{"formula": "In1 Nb1 Ru1 Sc1", "sg": "P4mm, tetragonal", "xc": "PET-MAD-S 1.6 (machine-learned potential)", "remark": "without LO-TO splitting", "highest optical phonon frequency at Γ [cm⁻¹]": 250}
{"formula": "O1 P3 Ta1 Y2", "sg": "Immm, orthorhombic", "xc": "HSE06 hybrid DFT", "remark": "without LO-TO splitting", "highest optical phonon frequency at Γ [cm⁻¹]": 523}
{"formula": "antiperovskite Ba3SnO", "sg": "Pm-3m, cubic", "case": "uniaxial strain ∥ [001]: +3%", "xc": "r2SCAN meta-GGA", "remark": "without LO-TO splitting", "highest optical phonon frequency at Γ [cm⁻¹]": 177}
{"formula": "Ba2TlPCl2", "sg": "P-6m2", "xc": "DFT (PBEsol)", "remark": "without LO-TO splitting", "highest optical phonon frequency at Γ [cm⁻¹]": 247}
{"formula": "Mg2Pd", "sg": "Fm-3m", "xc": "DFT-LDA", "remark": "without LO-TO splitting", "highest optical phonon frequency at Γ [cm⁻¹]": 272}
{"formula": "CdIrSn2", "sg": "Cmcm", "xc": "PET-OMat-S (machine-learned potential)", "remark": "without LO-TO splitting", "highest optical phonon frequency at Γ [cm⁻¹]": 174}
{"formula": "SrCd5", "sg": "F-43m", "xc": "HISS", "remark": "without LO-TO splitting", "highest optical phonon frequency at Γ [cm⁻¹]": 167}
{"formula": "C16H15", "sg": "P-1", "case": "at 2 GPa", "xc": "rVV10", "remark": "without LO-TO splitting", "highest optical phonon frequency at Γ [cm⁻¹]": 3135}
{"formula": "CrV2NbN4", "sg": "I-4m2", "xc": "PET-OMat-S (machine-learned potential)", "remark": "without LO-TO splitting", "highest optical phonon frequency at Γ [cm⁻¹]": 584}
{"formula": "TiNb5Ge3", "sg": "R3", "xc": "PET-OMat-S (machine-learned potential)", "remark": "without LO-TO splitting", "highest optical phonon frequency at Γ [cm⁻¹]": 279}
{"formula": "Mo3 Ti4", "sg": "R-3m, rhombohedral", "xc": "DFT (PBEsol)", "remark": "without LO-TO splitting", "highest optical phonon frequency at Γ [cm⁻¹]": 240}
{"formula": "Mg1 Mn1 Pt1 Rh1", "sg": "F-43m, cubic", "xc": "HSE06 hybrid DFT", "remark": "without LO-TO splitting", "highest optical phonon frequency at Γ [cm⁻¹]": 302}